formula & theory & remark & result \\
\hline
Be (0001) (P6₃/mmc)/AgGaTe₂ (110) (I4̄2d) & r2SCAN+rVV10 & - & shortest distance across 2.35 Å; interface dipole 1.03 eV \\
Lu₂O₃ (110) (Ia3̄)/AlInP₂ (112) (P4̄m2) [zincblende (110)] & r2SCAN+rVV10 & - & work of separation 0.963 J/m²; shortest distance across 1.78 Å; interface dipole -1.69 eV \\
LiC (101) (Immm)/Ge (110) (Fd3̄m) & r2SCAN+rVV10 & - & work of separation 0.589 J/m²; shortest distance across 1.99 Å; interface dipole -1.31 eV \\
Sb₂Te₂Se/GaSe van der Waals heterostructure & r2SCAN+rVV10 with HSE06 band edges & - & electron barrier from the lower sheet into the upper -1.06 eV \\
Pb₃O₄ (100) (Pbam) on a Si (110) (Fd3̄m) substrate, lattice match 3 & r2SCAN+rVV10 with HSE06 band edges & - & valence offset (film less substrate) -0.745 eV; conduction offset (film less substrate) -0.119 eV \\
HfSe₃ (101) (P2₁/m) on a Si₃N₄ (101̄0) (P6₃/m) substrate & r2SCAN+rVV10 with HSE06 band edges & - & valence offset (film less substrate) 1.22 eV; conduction offset (film less substrate) -3.75 eV \\
Fm-3m Co2MnSn(110) on Pm-3m Ti3AlC(110), fit 2 & r2SCAN+rVV10 & - & work of separation 4.20 J/m²; shortest distance across 2.39 Å \\
Mo₃Si (110) (Pm3̄n) deposited on NbFeSb (110) (F4̄3m) & r2SCAN+rVV10 with HSE06 band edges & this method failed a lab check: a barrier's change between two metals on one substrate & electron barrier 0.424 eV; hole barrier 0.832 eV \\
YSF (101̄0) (P6₃/mmc) on a Ge (100) (Fd3̄m) substrate, lattice match 2 & r2SCAN+rVV10 with HSE06 band edges & - & valence offset (film less substrate) -2.07 eV; conduction offset (film less substrate) 0.796 eV \\
Al0.25Ga0.75N/In0.375Al0.625N on ZnO(0001) & HSE06 + SOC & - & electron barrier from the first layer into the second -0.569 eV; calculated first layer's gap 3.45 eV \\
In₀.₄₃₇₅Al₀.₃₇₅Ga₀.₁₈₇₅Sb/In₀.₈₇₅Ga₀.₁₂₅As₀.₂₅Sb₀.₇₅ heterojunction (substrate: In₀.₈₁₂₅Ga₀.₁₈₇₅Sb(001)) & HSE06 + SOC & a layer has next to no gap & electron barrier from the first layer into the second -0.644 eV; hole barrier from the first layer into the second -0.0349 eV; calculated first layer's gap 0.540 eV; calculated second layer's gap -0.139 eV \\
Imm2 Cu2GeTe3(010) on R3m InGaZnO4(11-20) & r2SCAN+rVV10 & this method failed a lab check: work of separation & work of separation 0.517 J/m² \\
Fm-3m AgCl(110) on I-42d CuGaS2(110) & r2SCAN+rVV10 with HSE06 band edges & - & valence offset (film less substrate) -1.07 eV; conduction offset (film less substrate) -0.897 eV \\
C (111) (Fd3̄m)/CuCrO₂ (11̄02) (R3̄m) & r2SCAN+rVV10 & - & shortest distance across 1.45 Å \\
PtTeSe/ZrS₂ van der Waals heterostructure & r2SCAN+rVV10 with HSE06 band edges & - & electron barrier from the lower sheet into the upper 0.416 eV \\
AgBr (110) (Fm3̄m) on a CuGaS₂ (101) (I4̄2d) substrate & r2SCAN+rVV10 with HSE06 band edges & - & valence offset (film less substrate) -0.240 eV; conduction offset (film less substrate) -0.480 eV \\
AlP (110) (F4̄3m)/LaAsTe (001) (Pnma) & r2SCAN+rVV10 & - & work of separation 0.720 J/m²; shortest distance across 2.66 Å; interface dipole 0.905 eV \\
Au (110) (Fm3̄m)/Cu₂CdSiS₄ (010) (Pmn2₁) & r2SCAN+rVV10 & - & shortest distance across 2.45 Å; interface dipole 0.285 eV \\
CaTiO₃ (001) (Pnma)/KNbO₃ (010) (Amm2) & r2SCAN+rVV10 & - & work of separation 2.38 J/m²; shortest distance across 2.06 Å \\
ScSi (010) (Cmcm)/PbTi₃O₇ (100) (P2₁/m) & r2SCAN+rVV10 & - & shortest distance across 1.99 Å; interface dipole -0.318 eV \\
1L-WS₂ on an Au (100) electrode & r2SCAN+rVV10 with HSE06 band edges & this method failed a lab check: a barrier's change between two contacts, against spectra & electron barrier 0.843 eV; hole barrier 1.22 eV \\
InAlAs₂ (110) contacted by Lu₃Si₅ & r2SCAN with HSE06 band edges & this method failed a lab check: a barrier's change between two contacts on one III–V crystal; this method failed a lab check: a barrier's change between two nitrides or other such compounds on Si or Ge & electron barrier 0.403 eV; hole barrier 0.958 eV \\
C2/m Pt3Si(110) on Pnma SnSe(100) & r2SCAN+rVV10 & - & shortest distance across 2.59 Å; interface dipole 1.29 eV \\
Au (111) (Fm3̄m) deposited on AgGaTe₂ (101) (I4̄2d) & r2SCAN+rVV10 with HSE06 band edges & this method failed a lab check: a barrier's change between two metals on one substrate & electron barrier 0.583 eV; hole barrier 0.476 eV \\
ZnO/Mg0.25Cd0.25Zn0.5O on ZnO(10−10) & HSE06 + SOC & this method failed a lab check: barrier for holes & hole barrier from the first layer into the second 0.227 eV \\
K₂PdCl₄ (100) (P4/mmm)/YF₃ (101) (Pnma) & r2SCAN+rVV10 & - & work of separation 0.297 J/m²; shortest distance across 2.59 Å; interface dipole -1.09 eV \\
Fm-3m PrN(100) on Amm2 BaTiO3(100) & r2SCAN+rVV10 with HSE06 band edges & 4f levels left out & valence offset (film less substrate) 2.27 eV; conduction offset (film less substrate) -0.825 eV \\
CdSe (112̄0) (P6₃mc)/BaGeF₆ (101̄0) (R3̄m) & r2SCAN+rVV10 & - & work of separation 0.327 J/m²; shortest distance across 2.53 Å; interface dipole 0.232 eV \\
NiAl(110) on BaF2(110) (fluorite structure) & r2SCAN+rVV10 with HSE06 band edges & - & electron barrier 2.78 eV \\
Tb₂O₂Te (103) (I4/mmm) on a SrTiO₃ (110) (Pm3̄m) substrate & r2SCAN+rVV10 with HSE06 band edges & 4f levels left out & valence offset (film less substrate) 2.63 eV; conduction offset (film less substrate) 1.06 eV \\
I4/mmm Ba2HfS4(001) on Fm-3m BaS(100) & r2SCAN+rVV10 & - & work of separation 0.444 J/m²; shortest distance across 3.07 Å; interface dipole 0.211 eV \\
TiSe₂ (0001) (P3̄m1) deposited on ZnO₂H₂ (010) (P2₁2₁2₁) & r2SCAN+rVV10 with HSE06 band edges & this method failed a lab check: a barrier's change between two metals on one substrate & electron barrier 3.01 eV; hole barrier 1.91 eV \\